{"formula": "Ru48W12N40 in amorphous form", "case": "melt-quench model", "xc": "GGA-PBEsol", "remark": "a learned potential made the glass", "volumetric mass density [g cm⁻³]": 10.7}
{"formula": "t-phase ZrO2 (space group P42/nmc) with 3.12 cation% Al and 3.12 cation% V", "case": "fully relaxed, single Zr30AlVO64 SQS", "xc": "r2SCAN+rVV10", "crystal density [g cm⁻³]": 5.955, "effective infrared-active mode frequency [1/cm]": 221}
{"formula": "polar Pca2₁ phase of HfO2 with 3.12 cat.% Mg and 6.25 cat.% Ta", "case": "fully relaxed, single Hf29Ta2MgO64 SQS", "xc": "r2SCAN+rVV10", "crystal density [g cm⁻³]": 10.389, "effective infrared-active mode frequency [1/cm]": 310}
{"formula": "vanadium disilicide (VSi2)", "sg": "P6222", "case": "randomly located silicon vacancy defects (V_Si), 5.8 per 100 lattice sites, i.e. 9% of the Si sublattice, ferromagnetic initialization", "xc": "GGA-PBEsol", "crystal density [g cm⁻³]": 4.60, "ΔV/V_0 vs. the defect-free crystal with equal site count (uncertainty ≥ 0.5 percentage points) [%]": -1.3}